Computed values

| Compound | Space group | Functional | Result |
|---|---|---|---|
| hexagonal LaNi4Zn | P-6m2 | DFT (r2SCAN) | interband ε2 (0.5 eV) 61; interband ε2 (0.75 eV) 59; interband ε2 (1 eV) 48; interband ε2 (1.25 eV) 35; interband ε2 (1.5 eV) 34; interband ε2 (2 eV) 21 |
| tetragonal HfTa4Mn5 | P4/mmm | DFT (r2SCAN) | interband ε2 (0.5 eV) 17; interband ε2 (0.75 eV) 13; interband ε2 (1 eV) 12; interband ε2 (1.25 eV) 13; interband ε2 (1.5 eV) 20; interband ε2 (2 eV) 34 |
| tetragonal ordered ZnGa0.5Al0.5 | P4/mmm | DFT (r2SCAN) | interband ε2 (0.5 eV) 83; interband ε2 (0.75 eV) 32; interband ε2 (1 eV) 26; interband ε2 (1.25 eV) 19; interband ε2 (1.5 eV) 19; interband ε2 (2 eV) 36 |
| trigonal LaAuAs | P3m1 | DFT (r2SCAN) | interband ε2 (3 eV) 13; interband ε2 (5 eV) 7.9 |
| tetragonal ZrVAl6 | P4/mmm | DFT (r2SCAN) | interband ε2 (3 eV) 23; interband ε2 (5 eV) 16 |
| monoclinic ScSnTe3 | P2_1/m | r2SCAN+rVV10 | interband ε2 (0.5 eV) 12; interband ε2 (0.75 eV) 6.7; interband ε2 (1 eV) 7.9; interband ε2 (1.25 eV) 5.8; interband ε2 (1.5 eV) 4.8; interband ε2 (2 eV) 8.5 |
| tetragonal Sc3Ni2Ir | P4/mmm | DFT (r2SCAN) | interband ε2 (3 eV) 10; interband ε2 (5 eV) 13 |
| La5In | Cmmm | DFT (r2SCAN) | interband ε2 (0.5 eV) 113; interband ε2 (0.75 eV) 65; interband ε2 (1 eV) 56; interband ε2 (1.25 eV) 50; interband ε2 (1.5 eV) 36; interband ε2 (2 eV) 21 |
| trigonal GaAl5 | P-3m1 | DFT (r2SCAN) | interband ε2 (0.5 eV) 217; interband ε2 (0.75 eV) 80; interband ε2 (1 eV) 34; interband ε2 (1.25 eV) 22; interband ε2 (1.5 eV) 31; interband ε2 (2 eV) 27 |
| PuNiAs | P63/mmc | DFT (r2SCAN) | interband ε2 (0.5 eV) 20; interband ε2 (0.75 eV) 15; interband ε2 (1 eV) 26; interband ε2 (1.25 eV) 16; interband ε2 (1.5 eV) 23; interband ε2 (2 eV) 17 |
| tetragonal ordered W5Ge0.5Si2.5 | I422 | DFT (r2SCAN) | interband ε2 (3 eV) 21; interband ε2 (5 eV) 13 |
| cubic InSnBi2 | Fm-3m | r2SCAN+rVV10 | interband ε2 (0.5 eV) 53; interband ε2 (0.75 eV) 29; interband ε2 (1 eV) 24; interband ε2 (1.25 eV) 29; interband ε2 (1.5 eV) 42; interband ε2 (2 eV) 19 |
| orthorhombic TaPdTe5 | Cmcm | r2SCAN+rVV10 | interband ε2 (3 eV) 9.7; interband ε2 (5 eV) 7.2 |
| La2Zn4In3Al | P-4m2 | DFT (r2SCAN) | interband ε2 (3 eV) 17; interband ε2 (5 eV) 6.4 |
| rhombohedral Gd2Zn17 | R-3m | DFT (r2SCAN) | interband ε2 (0.5 eV) 89; interband ε2 (0.75 eV) 64; interband ε2 (1 eV) 44; interband ε2 (1.25 eV) 33; interband ε2 (1.5 eV) 34; interband ε2 (2 eV) 28 |
| monoclinic ordered Y3SiTe0.5Se1.5 | C2/m | r2SCAN+rVV10 | interband ε2 (3 eV) 7.3; interband ε2 (5 eV) 7.6 |